First-principles data

* gas-phase reaction Fe(MeCp)2 → Fe(MeCp) + MeCp: PBE0-D3(BJ) shortest Fe-C bond length to the leaving ligand in the reactant 2.030 Å, longest Fe-C contact to the leaving ligand before dissociation, in the reactant 2.039 Å, total bond order to the leaving ligand (Wiberg-Mayer analysis) 1.64, sum of Bader atomic charges over the leaving ligand in the reactant -0.39 e, vertical electronic dissociation energy (unrelaxed fragments) 492 kJ mol⁻¹
* gas-phase reaction Fe(cod)(CO)3 → Fe(CO)3 + cod, cod: 1,5-cyclooctadiene: PBE0-D3(BJ) shortest Fe-C bond length to the leaving ligand in the reactant 2.097 Å, longest Fe-C contact to the leaving ligand before dissociation, in the reactant 2.187 Å, total bond order to the leaving ligand (Wiberg-Mayer analysis) 1.35, sum of Bader atomic charges over the leaving ligand in the reactant -0.13 e, vertical electronic dissociation energy (unrelaxed fragments) 345 kJ mol⁻¹
* gas-phase reaction Fe(C6H6)(dmbd) → Fe(C6H6) + dmbd, dmbd: 2,3-dimethylbutadiene: PBE0-D3(BJ) shortest Fe-C bond length to the leaving ligand in the reactant 1.996 Å, longest Fe-C contact to the leaving ligand before dissociation, in the reactant 2.030 Å, total bond order to the leaving ligand (Wiberg-Mayer analysis) 1.92, sum of Bader atomic charges over the leaving ligand in the reactant -0.51 e, vertical electronic dissociation energy (unrelaxed fragments) 420 kJ mol⁻¹